Compound; Space group; System; Method; Remark; Result
the aqueous cleavage of the Si-Si bond of SiH(OSiH3)2-SiH3 (a cluster model of silicon's native oxide) by OH⁻; -; 3 further explicit waters, etchant at 1 mol/L, associative path; LC-ωPBE-D3(BJ)/SMD//B3LYP-D4; this method missed its lab check; "Gibbs energy of the reactant complex relative to the separated reactants (25 °C) 43.9 kJ/mol; Gibbs energy of the first intermediate relative to the separated reactants (adduct, 25 °C) 0.9 kJ/mol; Gibbs energy of the second transition state relative to the separated reactants (Si-Si breaks, 25 °C) 30.1 kJ/mol; Gibbs energy of the second intermediate relative to the separated reactants (with the bond broken and a new group on the center, 25 °C) 4.1 kJ/mol; Gibbs energy of the product complex relative to the separated reactants (25 °C) -122.4 kJ/mol"
Y,Ce-codoped t-HfO2 (P42/nmc) with 12.5% Y and 6.25% Ce on the cation sublattice and 3.12% of O sites vacant for charge compensation; -; stress-free, Hf26Y4Ce2O62 SQS supercell, one configuration; r²SCAN; "the same calculation in r2SCAN+rVV10 missed its lab check; the tetragonal cell is distorted, and is tetragonal only on average; linear only in small fields; functionals disagree widely"; "mean static permittivity (at fixed strain) 26.4; lowest principal static permittivity (at fixed strain) 22.2; middle principal static permittivity (at fixed strain) 27.0; highest principal static permittivity (at fixed strain) 30.1"
amorphous In2O3 (a-In2O3); -; O atom (bonded to 4 In at 2.08 to 2.27 Å), undefected host, quenched structure no. 3; r2SCAN with semicore states; "such values missed their lab check; a learned potential made the glass"; quadrupole coupling C_Q of ¹⁷O -2.14 MHz
CCHCHCCCHO on Ir(211); -; -; RPBE//rev-vdW-DF2; the same calculation in rev-vdW-DF2 missed its lab check; formation energy (against CH4(g), H2O(g) and H2(g)) 8.70 eV
protonolysis reaction HfCl4(g) + HI(g) → HfCl3I(g) + HCl(g); -; -; ωB97M-V//ωB97X-D3(BJ); this method missed its lab check on transition metals' reaction enthalpies; "reaction enthalpy at 298 K 18.6 kJ/mol; Gibbs energy of reaction at 100 °C and 1 bar 16.1 kJ/mol; Gibbs energy of reaction at 200 °C and 1 bar 15.7 kJ/mol; Gibbs energy of reaction at 300 °C and 1 bar 15.4 kJ/mol; Gibbs energy of reaction at 400 °C and 1 bar 15.1 kJ/mol"
CaSi; Cmcm; 0.2 at.% excess Ca; PBEsol + dilute-defect thermodynamics; the same calculation in r2SCAN missed its lab check on diffusion in compounds; effective activation energy at 300 °C of diffusion by the Ca vacancy, formation plus migration (along b) 4.11 eV
(0001) facet of LaF3; -; reaction La* + 3 F* + HI(g) → La vacancy + LaF2I(g) + HF(g) at a top La atom (originally bonded to 9 F), periodic surface cell, 1.33 nm² in area; RPBE//r2SCAN+rVV10; r2SCAN+rVV10 missed its lab check on which materials etch; overall reaction energy per atom removed 3.10 eV
wurtzite Al0.75Sc0.25N with 4.17% B on the cation sublattice; -; stress-free, Al34Sc12B2N48 SQS supercell, one configuration; r²SCAN; -; longitudinal sound speed along c at open circuit 9.30 km/s